Computed values

In-Ga-Zn oxide (amorphous, 2:2:1 metal atomic ratio), Ga atom (neighbours O at 1.84, 1.85, 1.86 and 1.89 Å; nearest metal Ga at 2.97 Å; 2.32 Å from the defect) at interstitial H (charge +1; as a hydroxyl; nearest metals Ga at 2.3 Å, Zn at 2.6 Å, Ga at 2.9 Å, In at 3.1 Å and Ga at 3.2 Å) by LAK on r2SCAN geometries (remark: such values missed their lab check; a learned potential made the glass; includes a lasting rearrangement of the glass) → C_Q (e²qQ/h) of ⁷¹Ga 14.8 MHz, EFG asymmetry parameter η 0.12
P_Si defect 2.5 Å beneath the Ni/Si-terminated (111) surface of NiSi, axes b < a < c by BEEF-vdW on rescaled rev-vdW-DF2 geometries (remark: the same calculation in rev-vdW-DF2 missed its lab check on pure metals) → substitution energy of P for Si (P referenced to gas-phase PH3 minus 3/2 H2, Si to solid Si) -0.04 eV, seg. energy (ref. like site at depth 4.9 Å, negative favors this site) -0.06 eV
AlN(0001), with OH on three in four of the top Al atoms and H2O on the rest, band of the O-H stretch of hydrogen-bonded OH2 bonded to Al (the 6th highest in wavenumber of 6 such; one mode per cell), 1.0 nm² cell by r2SCAN+rVV10 (remark: not checked against measurements; the slab has an unscreened polarization field; noisy force constants) → integrated IR absorption intensity per cell, polarised along the surface normal 2.2 km/mol
gas-phase dissociation CuH(hfac) → Cu(hfac) + H, hfac: hexafluoroacetylacetonato by r2SCAN-D4//ωB97X-D3(BJ) (remark: not checked against measurements; the double hybrid and the other functionals disagree) → 0 K bond dissociation energy 2.11 eV
m-tantalum trisulfide, r2SCAN structure, axes b < a < c by HSE06 + Boltzmann transport with a constant mean free path (remark: the same calculation in r2SCAN missed its lab check; without dispersion, so weakly bound layers or chains may lie too far apart; so anisotropic that a polycrystal's value can lie far from the mean; numerically unsure, as it hardly conducts in one direction) → effective carrier density derived from the magnitude of the averaged Hall coefficient at 295 K 0.217 ×10²² cm⁻³
amorphous InGaZnO4 (cooled at 270 K/ps), O atom (bonded to 2 Ga and 1 Zn; 3.25 Å from the defect) at an O vacancy holding one H (charge -1; as H on metal; the missing O was bonded to 1 In, 1 Ga and 1 Zn; nearest metals Zn at 1.5 Å, Ga at 2.0 Å, In at 2.8 Å, In at 3.2 Å and Ga at 3.3 Å) by HSE06 on r2SCAN geometries (remark: such values missed their lab check; a learned potential made the glass; it may ionize in a larger cell; metals trap two of the electrons, and in HSE06 such forms are almost never as stable as charge +1) → C_Q (e²qQ/h) of ¹⁷O 5.59 MHz
amorphous Ga2O3 (a-Ga2O3), O atom (bonded to 3 Ga at 1.85 to 1.92 Å), defect-free, quenched sample 3 by r2SCAN with semicore states (remark: such values missed their lab check; a learned potential made the glass) → C_Q (e²qQ/h) of ¹⁷O 4.56 MHz
gallium arsenide (F-43m), Na_i at a (110) anti-phase boundary (APB), after sliding sideways from the ideal structure, charge +1, relative to its lowest site in the bulk by r2SCAN (VASP) (remark: not checked against measurements) → site energy at 7.0 Å from the fault center with 4 As neighbors 0.174 eV, site energy at 9.0 Å from the fault center with 4 As neighbors 0.173 eV
a-Si3N4 with an areal density of 4.3 per nm² for NH2 and 4.3 per nm² for NH, reaction N-H* + BCl3 → N-BCl2* + HCl, 1.16 nm² cell by r2SCAN+rVV10 (remark: this method missed its lab check on barriers; includes a surface proton's move; its edge-sharing tetrahedra may be unusually reactive; one patch of a glass that a learned potential made; the slab has a lower form) → reaction barrier from the adsorbed state 0.56 eV
gas-phase protolysis Si(CH3)3(N(CH3)2) + HCOOH → Si(CH3)2(N(CH3)2)(OCHO) + CH4 by r2SCAN-D4//ωB97X-D3(BJ) (remark: the same calculation in ωB97M-V missed its lab check on activation energies) → 298 K activation enthalpy for the singlet channel measured from the separated-reactant asymptote 131.6 kJ/mol
an adlayer of CH on Si-terminated NiSi2(111), 1.15 nm² cell by rev-vdW-DF2 (remark: not checked against measurements; the surface itself rearranges) → mean reaction energy per adsorbate for forming the adlayer from CH4(g) and H2(g), at 5.2 nm⁻² 1.60 eV, mean reaction energy per adsorbate for forming the adlayer from CH4(g) and H2(g), at 9.5 nm⁻² 1.64 eV, mean reaction energy per adsorbate for forming the adlayer from CH4(g) and H2(g), at 10.4 nm⁻² 1.72 eV
CH3NCH* → CH3N* + CH* on TiSi(210) (Si-term., b < c < a) by RPBE//rev-vdW-DF2 (remark: not checked against measurements) → ΔE_rxn (species adsorbed separately) -0.77 eV